Crystal, Case, Functional, Remark, Result
gas-phase reaction TiI4 + NH3 → TiI3(NH2) + HI, -, transition-state theory on PBE0-D3(BJ), not checked against measurements; the saddle lies below the separated products; the barrier from the reactants' complex may be much higher, log10 of the reaction frequency per molecule (s⁻¹) in 100 Pa of co-reactant at 200 °C -2.5; log10 of the reaction frequency per molecule (s⁻¹) in 100 Pa of co-reactant at 300 °C -1.4; log10 of the reaction frequency per molecule (s⁻¹) in 100 Pa of co-reactant at 400 °C -0.6
gas-phase reaction Rh(C5Me5)(CO)2 + H2 → RhH(CO)2 + C5Me5H, -, transition-state theory on PBE0-D3(BJ), not checked against measurements; the saddle lies below the separated products; oxidative addition wasn't searched, log10 of the reaction frequency per molecule (s⁻¹) in 100 Pa of co-reactant at 200 °C -12.3; log10 of the reaction frequency per molecule (s⁻¹) in 100 Pa of co-reactant at 300 °C -9.5; log10 of the reaction frequency per molecule (s⁻¹) in 100 Pa of co-reactant at 400 °C -7.5
gas-phase reaction NiI2 + NH3 → NiI(NH2) + HI, -, transition-state theory on PBE0-D3(BJ), not checked against measurements; the saddle lies below the separated products; the barrier from the reactants' complex may be much higher, log10 of the reaction frequency per molecule (s⁻¹) in 100 Pa of co-reactant at 200 °C -5.1; log10 of the reaction frequency per molecule (s⁻¹) in 100 Pa of co-reactant at 300 °C -3.4; log10 of the reaction frequency per molecule (s⁻¹) in 100 Pa of co-reactant at 400 °C -2.2
gas-phase reaction ZrCp2Me2 + NH3 → ZrCpMe2(NH2) + CpH, -, transition-state theory on PBE0-D3(BJ), not checked against measurements; the barrier from the reactants' complex may be much higher, log10 of the reaction frequency per molecule (s⁻¹) in 100 Pa of co-reactant at 200 °C -12.9; log10 of the reaction frequency per molecule (s⁻¹) in 100 Pa of co-reactant at 300 °C -10.2; log10 of the reaction frequency per molecule (s⁻¹) in 100 Pa of co-reactant at 400 °C -8.2
gas-phase reaction Te(OtBu)2 + NH3 → Te(NH2)(OtBu) + tBuOH, -, transition-state theory on CCSD(T)//PBE0-D3(BJ), not checked against measurements; the barrier from the reactants' complex may be much higher, log10 of the reaction frequency per molecule (s⁻¹) in 100 Pa of co-reactant at 200 °C -8.1; log10 of the reaction frequency per molecule (s⁻¹) in 100 Pa of co-reactant at 300 °C -6.3; log10 of the reaction frequency per molecule (s⁻¹) in 100 Pa of co-reactant at 400 °C -5.0
gas-phase reaction Rh(tfac)3 + H2 → RhH(tfac)2 + Htfac, tfac: trifluoroacetylacetonato, transition-state theory on ωB97M-V//PBE0-D3(BJ), not checked against measurements; oxidative addition wasn't searched, log10 of the reaction frequency per molecule (s⁻¹) in 100 Pa of co-reactant at 200 °C -12.1; log10 of the reaction frequency per molecule (s⁻¹) in 100 Pa of co-reactant at 300 °C -9.2; log10 of the reaction frequency per molecule (s⁻¹) in 100 Pa of co-reactant at 400 °C -7.1
gas-phase reaction WO2Cl2 + H2O → WO2Cl(OH) + HCl, -, transition-state theory on PBE0-D3(BJ), not checked against measurements; the barrier from the reactants' complex may be much higher, log10 of the reaction frequency per molecule (s⁻¹) in 100 Pa of co-reactant at 200 °C -1.6; log10 of the reaction frequency per molecule (s⁻¹) in 100 Pa of co-reactant at 300 °C -0.8; log10 of the reaction frequency per molecule (s⁻¹) in 100 Pa of co-reactant at 400 °C -0.2
the gas-phase reaction CoF2 + H2 → CoHF + HF, -, transition-state theory on PBE0-D3(BJ), not checked against measurements; the saddle lies below the separated products; oxidative addition wasn't searched, log10 of the reaction frequency per molecule (s⁻¹) in 100 Pa of co-reactant at 200 °C -3.9; log10 of the reaction frequency per molecule (s⁻¹) in 100 Pa of co-reactant at 300 °C -2.3; log10 of the reaction frequency per molecule (s⁻¹) in 100 Pa of co-reactant at 400 °C -1.2
gas-phase reaction Rh(EtCp)(C2H4)2 + NH3 → Rh(NH2)(C2H4)2 + EtCpH, -, transition-state theory on PBE0-D3(BJ), not checked against measurements; the saddle lies below the separated products; the barrier from the reactants' complex may be much higher, log10 of the reaction frequency per molecule (s⁻¹) in 100 Pa of co-reactant at 200 °C -15.4; log10 of the reaction frequency per molecule (s⁻¹) in 100 Pa of co-reactant at 300 °C -12.4; log10 of the reaction frequency per molecule (s⁻¹) in 100 Pa of co-reactant at 400 °C -10.2
gas-phase reaction MoOF4 + SiH4 → Mo(O)HF3 + SiH3F, -, transition-state theory on CCSD(T)//PBE0-D3(BJ), not checked against measurements, log10 of the reaction frequency per molecule (s⁻¹) in 100 Pa of co-reactant at 200 °C -6.8; log10 of the reaction frequency per molecule (s⁻¹) in 100 Pa of co-reactant at 300 °C -5.0; log10 of the reaction frequency per molecule (s⁻¹) in 100 Pa of co-reactant at 400 °C -3.8
gas-phase reaction Ca(Me-amd)2 + H2O → Ca(OH)(Me-amd) + HMe-amd, "Me-amd: N,N'-dimethylacetamidinato", transition-state theory on CCSD(T)//PBE0-D3(BJ), not checked against measurements; the saddle lies below the separated products; the reactants first form a complex; the barrier from the reactants' complex may be much higher, log10 of the reaction frequency per molecule (s⁻¹) in 100 Pa of co-reactant at 200 °C 3.8; log10 of the reaction frequency per molecule (s⁻¹) in 100 Pa of co-reactant at 300 °C 4.8; log10 of the reaction frequency per molecule (s⁻¹) in 100 Pa of co-reactant at 400 °C 5.4
gas-phase reaction NiI2 + H2 → NiHI + HI, -, transition-state theory on ωB97M-V//PBE0-D3(BJ), not checked against measurements; the saddle lies below the separated products; oxidative addition wasn't searched, log10 of the reaction frequency per molecule (s⁻¹) in 100 Pa of co-reactant at 200 °C -7.4; log10 of the reaction frequency per molecule (s⁻¹) in 100 Pa of co-reactant at 300 °C -4.9; log10 of the reaction frequency per molecule (s⁻¹) in 100 Pa of co-reactant at 400 °C -3.2
gas-phase reaction SbI3 + H2O → SbI2(OH) + HI, -, transition-state theory on ωB97M(2)//PBE0-D3(BJ), not checked against measurements; the barrier from the reactants' complex may be much higher, log10 of the reaction frequency per molecule (s⁻¹) in 100 Pa of co-reactant at 200 °C -4.5; log10 of the reaction frequency per molecule (s⁻¹) in 100 Pa of co-reactant at 300 °C -3.2; log10 of the reaction frequency per molecule (s⁻¹) in 100 Pa of co-reactant at 400 °C -2.3
gas-phase reaction Ge(OEt)4 + NH3 → Ge(NH2)(OEt)3 + EtOH, -, transition-state theory on PBE0-D3(BJ), not checked against measurements; the barrier from the reactants' complex may be much higher, log10 of the reaction frequency per molecule (s⁻¹) in 100 Pa of co-reactant at 200 °C -5.3; log10 of the reaction frequency per molecule (s⁻¹) in 100 Pa of co-reactant at 300 °C -4.0; log10 of the reaction frequency per molecule (s⁻¹) in 100 Pa of co-reactant at 400 °C -3.1
gas-phase reaction SiMe3(OMe) + H2O → SiMe3(OH) + MeOH, -, transition-state theory on r2SCAN-D4//PBE0-D3(BJ), not checked against measurements; the barrier from the reactants' complex may be much higher, log10 of the reaction frequency per molecule (s⁻¹) in 100 Pa of co-reactant at 200 °C -10.9; log10 of the reaction frequency per molecule (s⁻¹) in 100 Pa of co-reactant at 300 °C -8.7; log10 of the reaction frequency per molecule (s⁻¹) in 100 Pa of co-reactant at 400 °C -7.1
the gas-phase reaction TaF5 + H2S → TaF4(SH) + HF, -, transition-state theory on PBE0-D3(BJ), not checked against measurements; the saddle lies below the separated products; the barrier from the reactants' complex may be much higher, log10 of the reaction frequency per molecule (s⁻¹) in 100 Pa of co-reactant at 200 °C -0.7; log10 of the reaction frequency per molecule (s⁻¹) in 100 Pa of co-reactant at 300 °C -0.1; log10 of the reaction frequency per molecule (s⁻¹) in 100 Pa of co-reactant at 400 °C 0.4
gas-phase reaction VBr4 + H2O → VBr3(OH) + HBr, -, transition-state theory on CCSD(T)//PBE0-D3(BJ), not checked against measurements; the barrier from the reactants' complex may be much higher, log10 of the reaction frequency per molecule (s⁻¹) in 100 Pa of co-reactant at 200 °C -2.4; log10 of the reaction frequency per molecule (s⁻¹) in 100 Pa of co-reactant at 300 °C -1.4; log10 of the reaction frequency per molecule (s⁻¹) in 100 Pa of co-reactant at 400 °C -0.7
gas-phase reaction SiH(NMe2)3 + HF → SiHF(NMe2)2 + HNMe2, -, transition-state theory on r2SCAN-D4//PBE0-D3(BJ), not checked against measurements; the barrier from the reactants' complex may be much higher, log10 of the reaction frequency per molecule (s⁻¹) in 100 Pa of co-reactant at 200 °C 2.8; log10 of the reaction frequency per molecule (s⁻¹) in 100 Pa of co-reactant at 300 °C 2.7; log10 of the reaction frequency per molecule (s⁻¹) in 100 Pa of co-reactant at 400 °C 2.6
gas-phase reaction Hf(MeCp)2Me(OMe) + NH3 → Hf(MeCp)Me(NH2)(OMe) + MeCpH, -, transition-state theory on ωB97M(2)//PBE0-D3(BJ), not checked against measurements; the barrier from the reactants' complex may be much higher, log10 of the reaction frequency per molecule (s⁻¹) in 100 Pa of co-reactant at 200 °C -13.8; log10 of the reaction frequency per molecule (s⁻¹) in 100 Pa of co-reactant at 300 °C -11.0; log10 of the reaction frequency per molecule (s⁻¹) in 100 Pa of co-reactant at 400 °C -9.0
gas-phase reaction Ir(dmap)3 + H2O → Ir(OH)(dmap)2 + Hdmap, dmap: 1-dimethylamino-2-propoxo, transition-state theory on PBE0-D3(BJ), not checked against measurements; the saddle lies below the separated products; the barrier from the reactants' complex may be much higher, log10 of the reaction frequency per molecule (s⁻¹) in 100 Pa of co-reactant at 200 °C 2.8; log10 of the reaction frequency per molecule (s⁻¹) in 100 Pa of co-reactant at 300 °C 2.8; log10 of the reaction frequency per molecule (s⁻¹) in 100 Pa of co-reactant at 400 °C 2.7
the gas-phase reaction MgCp2 + H2O → MgCp(OH) + CpH, -, transition-state theory on ωB97M(2)//PBE0-D3(BJ), not checked against measurements; the saddle lies below the separated products; the barrier from the reactants' complex may be much higher, log10 of the reaction frequency per molecule (s⁻¹) in 100 Pa of co-reactant at 200 °C 0.1; log10 of the reaction frequency per molecule (s⁻¹) in 100 Pa of co-reactant at 300 °C 0.7; log10 of the reaction frequency per molecule (s⁻¹) in 100 Pa of co-reactant at 400 °C 1.1
gas-phase reaction SeCl2 + H2O → SeCl(OH) + HCl, -, transition-state theory on PBE0-D3(BJ), not checked against measurements; the barrier from the reactants' complex may be much higher, log10 of the reaction frequency per molecule (s⁻¹) in 100 Pa of co-reactant at 200 °C -5.9; log10 of the reaction frequency per molecule (s⁻¹) in 100 Pa of co-reactant at 300 °C -4.4; log10 of the reaction frequency per molecule (s⁻¹) in 100 Pa of co-reactant at 400 °C -3.4
gas-phase reaction Al(OiPr)3 + H2O → Al(OH)(OiPr)2 + iPrOH, -, transition-state theory on ωB97M(2)//PBE0-D3(BJ), not checked against measurements; the saddle lies below the separated products; the reactants first form a complex; the barrier from the reactants' complex may be much higher, log10 of the reaction frequency per molecule (s⁻¹) in 100 Pa of co-reactant at 400 °C 6.6
gas-phase reaction Co(MeCp)2 + HF → Co(MeCp)F + MeCpH, -, transition-state theory on ωB97M(2)//PBE0-D3(BJ), not checked against measurements; the saddle lies below the separated products; far from the other functionals; a ground state's spin is unsure; the products need a change of spin; the barrier from the reactants' complex may be much higher, log10 of the reaction frequency per molecule (s⁻¹) in 100 Pa of co-reactant at 200 °C -12.7; log10 of the reaction frequency per molecule (s⁻¹) in 100 Pa of co-reactant at 300 °C -9.9; log10 of the reaction frequency per molecule (s⁻¹) in 100 Pa of co-reactant at 400 °C -8.0
gas-phase reaction SbF3 + NH3 → SbF2(NH2) + HF, -, transition-state theory on r2SCAN-D4//PBE0-D3(BJ), not checked against measurements; the saddle lies below the separated products; the barrier from the reactants' complex may be much higher, log10 of the reaction frequency per molecule (s⁻¹) in 100 Pa of co-reactant at 200 °C 0.1; log10 of the reaction frequency per molecule (s⁻¹) in 100 Pa of co-reactant at 300 °C 0.6; log10 of the reaction frequency per molecule (s⁻¹) in 100 Pa of co-reactant at 400 °C 1.0
gas-phase reaction Ti(NEtMe)4 + H2O → Ti(NEtMe)3(OH) + HNEtMe, -, transition-state theory on r2SCAN-D4//PBE0-D3(BJ), not checked against measurements; the barrier from the reactants' complex may be much higher, log10 of the reaction frequency per molecule (s⁻¹) in 100 Pa of co-reactant at 200 °C 0.9; log10 of the reaction frequency per molecule (s⁻¹) in 100 Pa of co-reactant at 300 °C 1.0; log10 of the reaction frequency per molecule (s⁻¹) in 100 Pa of co-reactant at 400 °C 1.1
gas-phase reaction MoO2Cl2 + H2 → MoO2HCl + HCl, -, transition-state theory on PBE0-D3(BJ), not checked against measurements, log10 of the reaction frequency per molecule (s⁻¹) in 100 Pa of co-reactant at 200 °C -10.9; log10 of the reaction frequency per molecule (s⁻¹) in 100 Pa of co-reactant at 300 °C -8.3; log10 of the reaction frequency per molecule (s⁻¹) in 100 Pa of co-reactant at 400 °C -6.4
gas-phase reaction Co(acac)(CO)2 + H2 → CoH(CO)2 + Hacac, acac: acetylacetonato, transition-state theory on CCSD(T)//PBE0-D3(BJ), not checked against measurements; the saddle lies below the separated products; a ground state's spin is unsure; a large T1 diagnostic; oxidative addition wasn't searched, log10 of the reaction frequency per molecule (s⁻¹) in 100 Pa of co-reactant at 200 °C -10.0; log10 of the reaction frequency per molecule (s⁻¹) in 100 Pa of co-reactant at 300 °C -6.4; log10 of the reaction frequency per molecule (s⁻¹) in 100 Pa of co-reactant at 400 °C -4.1
the gas-phase reaction Ru(dmpd)2 + NH3 → Ru(dmpd)(NH2) + Hdmpd, "dmpd: 2,4-dimethylpentadienyl", transition-state theory on CCSD(T)//PBE0-D3(BJ), not checked against measurements; the saddle lies below the separated products; the barrier from the reactants' complex may be much higher, log10 of the reaction frequency per molecule (s⁻¹) in 100 Pa of co-reactant at 200 °C -9.3; log10 of the reaction frequency per molecule (s⁻¹) in 100 Pa of co-reactant at 300 °C -5.8; log10 of the reaction frequency per molecule (s⁻¹) in 100 Pa of co-reactant at 400 °C -4.4
gas-phase reaction Ta(OEt)5 + H2S → Ta(OEt)4(SH) + EtOH, -, transition-state theory on PBE0-D3(BJ), not checked against measurements; the saddle lies below the separated products; the barrier from the reactants' complex may be much higher, log10 of the reaction frequency per molecule (s⁻¹) in 100 Pa of co-reactant at 200 °C 1.1; log10 of the reaction frequency per molecule (s⁻¹) in 100 Pa of co-reactant at 300 °C 1.2; log10 of the reaction frequency per molecule (s⁻¹) in 100 Pa of co-reactant at 400 °C 1.3
the gas-phase reaction InEt2(hmds) + H2O → InEt2(OH) + SiMe3(NHSiMe3), hmds: bis(trimethylsilyl)amido, transition-state theory on PBE0-D3(BJ), not checked against measurements; the saddle lies below the separated products; the reactants first form a complex; the barrier from the reactants' complex may be much higher, log10 of the reaction frequency per molecule (s⁻¹) in 100 Pa of co-reactant at 200 °C 4.5; log10 of the reaction frequency per molecule (s⁻¹) in 100 Pa of co-reactant at 300 °C 4.1; log10 of the reaction frequency per molecule (s⁻¹) in 100 Pa of co-reactant at 400 °C 3.8
gas-phase reaction PdCp(allyl) + H2 → Pd(allyl)H + CpH, -, transition-state theory on ωB97M(2)//PBE0-D3(BJ), not checked against measurements; the saddle lies below the separated products; oxidative addition wasn't searched, log10 of the reaction frequency per molecule (s⁻¹) in 100 Pa of co-reactant at 200 °C -8.9; log10 of the reaction frequency per molecule (s⁻¹) in 100 Pa of co-reactant at 300 °C -6.6; log10 of the reaction frequency per molecule (s⁻¹) in 100 Pa of co-reactant at 400 °C -5.1